* monoclinic NaSbO2 in C2/c, no. 15: DD-r2SCANH with spin-orbit coupling DD-r2SCANH minimum direct gap minus fundamental gap 0.06 eV
* orthorhombic BeCO3 in Ama2, no. 40: DD-r2SCANH DD-r2SCANH minimum direct gap minus fundamental gap 0.29 eV
* tetragonal Na2HgO2 in I4/mmm, no. 139: DD-r2SCANH with spin-orbit coupling DD-r2SCANH minimum direct gap minus fundamental gap 0.13 eV
* rhombohedral B3P in R-3m, no. 166: DD-r2SCANH DD-r2SCANH minimum direct gap minus fundamental gap 0.08 eV
* orthorhombic Li2BeF4 in Pmn2_1, no. 31: DD-r2SCANH DD-r2SCANH minimum direct gap minus fundamental gap 0.00 eV
* Rb2LiInF6 in Fm-3m: DD-r2SCANH with spin-orbit coupling DD-r2SCANH minimum direct gap minus fundamental gap 0.00 eV
* monoclinic LiTcO4 in P2/c, no. 13: DD-r2SCANH with spin-orbit coupling DD-r2SCANH minimum direct gap minus fundamental gap 0.00 eV
* cubic Ca2ZnH6 in Fm-3m, no. 225: DD-r2SCANH with spin-orbit coupling DD-r2SCANH minimum direct gap minus fundamental gap 0.00 eV
* tetragonal YBiO2I2 in P4mm, no. 99: DD-r2SCANH with spin-orbit coupling DD-r2SCANH minimum direct gap minus fundamental gap 0.23 eV
* tetragonal RbCa2BrCl4 in I4/mcm, no. 140: DD-r2SCANH with spin-orbit coupling DD-r2SCANH minimum direct gap minus fundamental gap 0.00 eV
* tetragonal ordered Na0.8Li0.2F in I4/mmm, no. 139: DD-r2SCANH DD-r2SCANH minimum direct gap minus fundamental gap 0.00 eV
* orthorhombic Rb2AuBi in Cmcm, no. 63: DD-r2SCANH with spin-orbit coupling DD-r2SCANH minimum direct gap minus fundamental gap 0.15 eV
* hexagonal RbMg(CO3)F in P-62m, no. 189: DD-r2SCANH with spin-orbit coupling DD-r2SCANH minimum direct gap minus fundamental gap 0.02 eV
* SnO in Pca21: DD-r2SCANH with spin-orbit coupling DD-r2SCANH minimum direct gap minus fundamental gap 0.51 eV
* rhombohedral NaSbSe2 in R-3m, no. 166: DD-r2SCANH with spin-orbit coupling DD-r2SCANH minimum direct gap minus fundamental gap 0.22 eV
* orthorhombic MgB4O7 in Pmn2_1, no. 31: DD-r2SCANH DD-r2SCANH minimum direct gap minus fundamental gap 0.48 eV